Calculated properties

hexagonal Bi2Ge3O9 (P6_3/m), Ni_Ge center, 1 out of 6 by DFT-r2SCAN → total spin magnetic moment of the cell 4 μB, largest atomic spin magnetic moment 2.043 μB
monoclinic MgInAlO4 (Cm), neutral V_Al center (4-fold site), simulation box of 28 atoms by DFT-PBEsol → total spin magnetic moment of the cell 3 μB, largest atomic spin magnetic moment 0.646 μB
monoclinic SnGeS2Se2 (P2_1/m), Ga_Sn center, 1 out of 4 by vdW-DF2 (remark: doubtful: the moment doesn't fit the electron count, so bands are partly filled on this k-mesh) → total spin magnetic moment of the cell 0.777 μB, largest atomic spin magnetic moment 0.190 μB
trigonal Cd2Zn4SeTe5 (P3m1), neutral V_Cd center (site 2 of 2), simulation box of 36 atoms by r²SCAN+D3(BJ) (remark: doubtful: the moment doesn't fit the electron count, so bands are partly filled on this k-mesh) → total spin magnetic moment of the cell 0.737 μB, largest atomic spin magnetic moment 0.081 μB